Calculated properties

Formula; Symmetry; Case; Method; Remark; Result
amorphous In-Ga-Zn oxide (In:Ga:Zn = 1:4:1); -; "O atom (bonded to 1 Ga and 3 Zn; 3.73 Å from the defect) at an O vacancy holding two H (charge +2; as one H on metal and a hydroxyl; the missing O was bonded to 2 Ga and 1 Zn; nearest metals Ga at 1.8 Å, Ga at 1.9 Å, Zn at 2.6 Å, Ga at 2.9 Å and Ga at 3.7 Å)"; LAK on r2SCAN geometries; "such values missed their lab check; a learned potential made the glass"; ¹⁷O QCC (C_Q) 2.17 MHz
monoclinic Hf0.5Zr0.5O2 (P21/c) alloyed with Al and Mo at 12.5% and 6.25% of the metal sites, respectively; -; stress-free, one quasi-random Hf13Zr13Al4Mo2O64 cell; r2SCAN+rVV10; -; "mean qB(Al) 2.59 e; mean qB(Hf) 2.72 e; mean qB(Zr) 2.68 e; mean qB(Mo) 2.84 e; mean qB(O) -1.35 e"
ordered Hf0.5Zr0.5O2; Pc, no. 7; Sb(Hf), net spin 0 μB at charge -3 and 1 μB at charge -4, in a metastable form at charge -4; DD-r2SCAN; "one charge is never the lowest (negative U); the same atoms are lower as another defect; such values missed their lab check"; vertical optical ionization energy, electron to the conduction band, initial charge state -4 2.02 eV
Ga-Zn-O in the amorphous phase (Ga:Zn at. ratio 1:2); -; "O atom (of a hydroxyl; neighbours Zn at 2.01 Å (which has 4 O), Zn at 2.04 Å (4 O), Zn at 2.05 Å (4 O); H at 0.969 Å; 0.97 Å from the defect) at interstitial H (charge +1; as a hydroxyl; nearest metals Zn at 2.4 Å, Zn at 2.5 Å, Zn at 2.6 Å, Zn at 3.2 Å and Zn at 3.2 Å)"; r2SCAN meta-GGA; "such values missed their lab check; a learned potential made the glass"; "¹⁷O QCC (C_Q) -6.25 MHz; electric field gradient asymmetry parameter 0.48"
Al–N bond cleavage in Al(OH)2(H2O)-NHAl(OH)2(H2O) (AlN cluster model) by HF2⁻ and NH4⁺ in aqueous solution; -; 3 further explicit waters, etchant at 1 mol/L, its parts already together, a path on which the metal first binds the new group; ωB97M-V/C-PCM//B3LYP-D4; "this method missed its lab check; includes the metal's uptake of water; the metal may hold too few waters; forms with a further bridge, which can be much lower, were left out"; product-complex free energy at 25 °C, referenced to the free reactants -133.6 kJ/mol
wurtzite GaN; P63mc; Mn on Ga's site next to S on N's site, net spin 4 μB at charge +1 and 5 μB at charge 0, in a metastable form at charge +1; r2SCAN meta-GGA; such values missed their lab check; photoluminescence linewidth at 0 K for recombination of a conduction-band electron with the defect in charge state +1 0.44 eV
amorphous form of Ga2O3; -; "O atom (bonded to 3 Ga; 2.31 Å from the defect) at an O vacancy (charge +2; the missing O was bonded to 3 Ga; nearest metals Ga at 2.3 Å, Ga at 2.3 Å, Ga at 2.5 Å, Ga at 3.1 Å and Ga at 3.1 Å)"; r2SCAN meta-GGA; "such values missed their lab check; a learned potential made the glass"; "¹⁷O QCC (C_Q) 6.87 MHz; electric field gradient asymmetry parameter 0.45"
α-cristobalite SiO2(101) with 4.9 single silanols per nm²; -; "band of the bend of CH bonded to two C and Hf (mixed with the C-C stretch of CH bonded to two C and Hf; the 2nd highest in wavenumber of 5 such; 2 modes per cell) at the reacting site after the step O-Hf(C5H5)(NMe2)(OH)* + H2O → O-Hf(C5H5)(OH)2* + HNMe2 (earlier: HfCp(NMe2)3 binds at O-H and loses NMe2 as HNMe2, then H2O replaces the grafted group's NMe2 with OH, releasing HNMe2), 1.6 nm² cell"; rev-vdW-DF2; "not checked against measurements; the product may have lower forms"; out-of-plane IR intensity per cell 4.6 km/mol
the reaction H2* → 2 H* on Ni-terminated δ-Ni2Si(100) (axes b < a < c) precovered with 5.7 Cl per nm²; -; 1.05 nm² cell; harmonic transition-state theory on rev-vdW-DF2; "this method missed its lab check on clean surfaces' barriers; the barrier may be too high, as the path starts above the reactants' lowest state"; "log10(kf/s⁻¹) at 200 °C 9.0; log10(kf/s⁻¹) at 300 °C 9.7; log10(kf/s⁻¹) at 400 °C 10.2; log10 of the reverse rate constant in s⁻¹ at 300 °C, per site at unit coverages 9.5; log10 γ (reaction probability per gas-phase collision with the surface, no blocking by the layer, 300 °C) -0.8"
WBr5 adsorbed on Si-terminated tetragonal WSi2(112) precovered with 3.2 N(CH3)2 per nm²; -; 1.24 nm² cell; RPBE//rev-vdW-DF2; the same calculation in rev-vdW-DF2 missed its lab check on clean surfaces; "energy of adsorption (negative = exothermic) 1.59 eV; change in adsorption energy relative to the clean surface (positive = weaker binding) 3.34 eV"
P incorporated on an interfacial Ru lattice site in a commensurate RuAl(110)/Ti(0001) heterostructure; -; one solute atom per 1.26 nm², matched at 10:18 surface cells, rotated by 5.3°, Ti strained by -2.2% and -4.2%; r2SCAN meta-GGA; "this method missed its lab check; an idealized interface, with no sites tried inside the Ti; the conductor would break within itself first"; "Rice-Wang strengthening energy per solute atom (positive = strengthening, negative = embrittling), solute remaining on the RuAl surface -1.67 eV; change in interfacial work of separation ΔW_sep per area, solute on the RuAl side after fracture -0.21 J/m²"
Ni_ad on free-standing puckered single-layer SnSe; -; -; HSE06 hybrid DFT; "the same atoms are lower as another defect; such sites, shapes and spins missed their lab check"; Bader charge of the Ni atom in charge state -2 -0.12 e
Si; Fd-3m, no. 227; Zr_i at the Lomer dislocation, Burgers vector 1/2⟨110⟩, line along ⟨110⟩, glide plane (001), core structure: 5/7 ring, one defect per 15.4 Å of line; r2SCAN meta-GGA; the crystal between the cell's cores is strongly sheared; "shortest bond length of Zr at the dislocation core in the 0 charge state 2.60 Å; q_Löwdin(Zr) at the dislocation core, defect charge q = 0 0.52 e; core-centre distance of the minimum-energy site, charge 0 1.6 Å; excess Voronoi volume of its most stable site in the clean dislocation core, for charge state 0 11.7 %"
Al(CH3CH(CH2)CH3)2F adsorbed on Al-terminated NiAl(100); -; -; optB88-vdW//rev-vdW-DF2; "the same calculation in rev-vdW-DF2 missed its lab check; some starts fell apart, so it may be short-lived"; "energy of adsorption (negative = exothermic) -2.57 eV; formation energy referenced to solid Al and gas-phase CH4, HF and H2 0.97 eV"
polar orthorhombic (Pca21) ZrO2 with N on 3.12% of the anion sites and compensating vacancies on 1.56% of the O sites; -; clamped to the polar phase's (001) plane at -2% biaxial strain, in its own lowest orientation, Zr32O61N2 cell; r2SCAN+rVV10; -; "cell volume per cation 33.88 Å³; σin-plane, mean (+ tensile, − compressive) -1.5 GPa"
S_Si–H complex near the interface of HfO2/SiO2 on Si0.75Ge0.25(001) strained to Si; -; 2.5 Å into the Si0.75Ge0.25 from interface 1, the upper (001) face of Si0.75Ge0.25 against SiO2; HISS; "one site in one model; includes a wider rearrangement of the stack; the same calculation in HSE06 missed its lab check"; (0/-1) charge transition level above the VBM of Si0.75Ge0.25 1.17 eV
theta-Al2O3; C2/m, no. 12; v(Al)–Si(Al) complex, charge -2, C2h symmetry, atom: the defect's Si, with 6 O as neighbours; r2SCAN meta-GGA; -; "largest principal self-force constant with all other atoms frozen 42.9 eV/Å²; on-site force constant along the intermediate principal axis (all other atoms fixed) 24.6 eV/Å²; on-site IFC (softest axis, other atoms fixed) 18.4 eV/Å²"
product complex of the gas-phase abstraction Ru(acac)2(CO)2 + OH → Ru(CH3C(O)CHC(CH2)O)(acac)(CO)2 + H2O; -; "doublet; acac: acetylacetonate"; PW6B95-D3(BJ)//ωB97X-D3(BJ); not checked against measurements; ΔH_298 with respect to the isolated reactants -126.8 kJ/mol
diffusion of the pair of substitutional S and a vacancy on Si sites in bulk MnP-type NiSi; -; -; RPBE; not checked against measurements; migration energy 1.37 eV
breaking of the Ti-O bond in a cluster model of TiO2, Ti(OH)3-OTi(OH)3, on reaction with HF2⁻ in the aqueous phase; -; no further explicit waters, etchant at 1 mol/L, a path on which the metal first binds the new group; r2SCAN-D4/SMD//B3LYP-D4; "this method missed its lab check; includes the metal's uptake of water; the metal may hold too few waters; with so few waters the separated reactants lie too high, so the etchant seems too reactive; forms with a further bridge, which can be much lower, were left out"; product-complex free energy at 25 °C, referenced to the free reactants -38.2 kJ/mol
4H-SiC(000-1), with one H on each top C atom, after replacing 9.2 H per nm² by F; -; 0.98 nm² cell; r2SCAN+rVV10; "a rebuilt layer, which a real surface needn't reach; on the hexagonally stacked one of this polytype's two terraces; this coverage is unstable against its neighbours, or a lower structure was missed"; number of cleaved back bonds in the supercell 12
a free-standing (100) film of 6 cation layers cut from polar orthorhombic (Pca21) ZrO2; -; polar axis c, 1×2 cell, bare, doped with 1 Y for Zr and 1 interstitial H per 51 Å² cell, dopants in the second cation layer; r2SCAN+rVV10; "not checked against measurements; the doped film is only metastable; includes a move of the H to the surface"; "effective coordination number averaged over Y sites 6.8; ⟨d_bond⟩ of Y 2.272 Å; average Bader effective charge of Y 2.25 e; smallest Y-to-H distance r_min 6.19 Å; average change in the vectors between bonded atoms far from any dopant 0.01 Å"
aqueous Si-N bond scission in Si(SiH3)3-NHSiH3, a silicon-rich nitride cluster, by HF; -; 3 further explicit waters, etchant at 1 mol/L, associative path; LC-ωPBE-D3(BJ)/SMD//B3LYP-D4; "this method missed its lab check; ωB97M-V's Si-N barriers are far below those from measured etch rates"; "Gibbs energy of activation at 25 °C taken as the largest increase from the reactants or any preceding minimum 58.4 kJ/mol; lg(k/s⁻¹) per bond from Eyring theory at 25 °C and c(etchant) = 1 mol/L 2.6"
a-In–Ga–Zn–O with cation ratio In:Ga:Zn = 2:1:2; -; "In atom (bonded to 5 O; 3.19 Å from the defect) at an O vacancy (charge +2; the missing O was bonded to 2 In, 1 Ga and 1 Zn; nearest metals Ga at 2.1 Å, Zn at 2.4 Å, In at 2.4 Å, In at 2.7 Å and Ga at 3.0 Å)"; r2SCAN meta-GGA; "not checked against measurements; a learned potential made the glass; includes a lasting rearrangement of the glass; without the cell's charged background, about 0.2 eV higher per unit of positive charge; with the core hole its sign may differ"; "In 1s binding energy shift in the initial-state approximation, relative to the In mean in the pristine film 0.28 eV; ΔEB(In 1s, initial state) with respect to the same site in the defect-free cell -0.21 eV"